Computed values

We ran r2SCAN with HSE06 band edges on PtCoO2 on Ge(110) (remark: this method failed its lab check) and found that its electron barrier is 0.37 eV and its hole barrier is 0.29 eV.
We ran r2SCAN+rVV10 with HSE06 band edges on C2/c Y2SiO5(11-1) with a P6_3/mmc Zr(10-11) overlayer (remark: this method failed a lab check: a barrier's change between two metals on one substrate) and found that its electron barrier is 1.46 eV and its hole barrier is 5.10 eV.
We ran r2SCAN+rVV10 with HSE06 band edges on Ag(111) bonded to HfGeO4(112) and found that its electron barrier is 3.12 eV.
We ran r2SCAN+rVV10 with HSE06 band edges on Fd-3m ZnGa2O4(111) with a P6_3/mmc Tl(0001) overlayer (remark: this method failed a lab check: a barrier's change between two metals on one substrate) and found that its electron barrier is 1.06 eV and its hole barrier is 3.36 eV.
We ran r2SCAN+rVV10 with HSE06 band edges on Fd-3m Ag2MoO4(110) with a P-3m1 Co2AlSi2(11-20) overlayer (remark: this method failed a lab check: a barrier's change between two metals on one substrate) and found that its electron barrier is 1.48 eV and its hole barrier is 2.02 eV.
When GaAs(001) covered by HfNi2Si2 is calculated with r2SCAN with HSE06 band edges (remark: this method failed its lab check), the electron barrier is 0.62 eV and the hole barrier is 0.60 eV.
When AlGaN2(0001) covered by WB2 is calculated with r2SCAN with HSE06 band edges (remark: this method failed its lab check), the electron barrier is 2.21 eV and the hole barrier is 1.97 eV.
We ran r2SCAN with hybrid band edges on amorphous B0.7Si0.3O1N0.43 on Si (remark: a learned potential made the glass; this method failed its lab check) and found that its electron barrier is 3.268 eV and its hole barrier is 3.485 eV.
When P-4m2 InGaSb2(001) [zincblende (100)] with an Im-3m Fe(100) overlayer is calculated with r2SCAN+rVV10 with HSE06 band edges (remark: this method failed a lab check: a barrier's change between two metals on one substrate), the electron barrier is 0.18 eV and the hole barrier is -0.07 eV.
When P63/mmc Ti(0001) on Fm-3m MgS(100) is calculated with r2SCAN+rVV10 with HSE06 band edges (remark: this method failed a lab check: a barrier's change between two metals on one substrate), the electron barrier is 0.11 eV and the hole barrier is 3.72 eV.
We ran r2SCAN+rVV10 with HSE06 band edges on R3m MoS2(0001) with a P4_2/n Zr3Ge(110) overlayer (remark: this method failed a lab check: a barrier's change between two metals on one substrate) and found that its electron barrier is 0.59 eV and its hole barrier is 0.82 eV.
We ran r2SCAN+rVV10 with HSE06 band edges on Rh(111) on HfSiO4(101) (zircon structure) and found that its electron barrier is 4.22 eV.
When Pnma YScO3(100) with a Pm-3m VRh3(110) overlayer is calculated with r2SCAN+rVV10 with HSE06 band edges (remark: this method failed a lab check: a barrier's change between two metals on one substrate), the electron barrier is 2.60 eV and the hole barrier is 3.70 eV.
When C2/m Lu2Si2O7(110) with a P6/mmm TiB2(10-12) overlayer is calculated with r2SCAN+rVV10 with HSE06 band edges (remark: this method failed a lab check: a barrier's change between two metals on one substrate), the electron barrier is 1.98 eV and the hole barrier is 4.75 eV.
When Pmc2_1 AlGaN2(100) [wurtzite (11-20)] with a Pm-3m YMg(110) overlayer is calculated with r2SCAN+rVV10 with HSE06 band edges (remark: this method failed a lab check: a barrier's change between two metals on one substrate), the electron barrier is 1.88 eV and the hole barrier is 2.50 eV.
We ran r2SCAN with HSE06 band edges on TaNi2 on 3C-SiC(110) (remark: this method failed its lab check) and found that its electron barrier is 0.69 eV and its hole barrier is 1.53 eV.
We ran r2SCAN with HSE06 band edges on Si(001) covered by LaSi, with Mo segregated at the interface (remark: this method failed its lab check) and found that its electron barrier is 0.28 eV and its hole barrier is 0.84 eV.
We ran hybrid DFT (HSE06) on Ga_Si at the TiSi(001)/Si(111) interface (1.95·10¹⁴ at./cm²) (remark: an idealized interface; the same calculation in r2SCAN failed its lab check) and found that its electron barrier is 0.80 eV and its hole barrier is 0.35 eV.
When the monolayer HfSe2/Zn(0001) interface is calculated with r2SCAN+rVV10 with HSE06 band edges (remark: this method failed a lab check: a barrier's change between two contacts, against spectra), the electron barrier is 0.207 eV and the hole barrier is 0.929 eV.
When Ga2AsP(110) covered by VPt3 is calculated with r2SCAN with HSE06 band edges (remark: this method failed its lab check), the electron barrier is 1.06 eV and the hole barrier is 0.75 eV.
When GaN(000-1) covered by Hf3Rh5 is calculated with r2SCAN with HSE06 band edges (remark: this method failed its lab check), the electron barrier is 1.08 eV and the hole barrier is 2.07 eV.
When I-4 ZnAl2Se4(001) with a P6/mmm YSi2(10-10) overlayer is calculated with r2SCAN+rVV10 with HSE06 band edges (remark: this method failed a lab check: a barrier's change between two metals on one substrate), the electron barrier is 1.78 eV and the hole barrier is 1.45 eV.
When R-3m CdCN2(01-12) with a P-3m1 Ni2In3(10-10) overlayer is calculated with r2SCAN+rVV10 with HSE06 band edges (remark: this method failed a lab check: a barrier's change between two metals on one substrate), the electron barrier is 2.13 eV and the hole barrier is 1.47 eV.
We ran r2SCAN+rVV10 with HSE06 band edges on Fm-3m ZrO2(111) with a P6_3/mmc Ru(0001) overlayer (remark: this method failed a lab check: a barrier's change between two metals on one substrate) and found that its electron barrier is 1.41 eV and its hole barrier is 3.58 eV.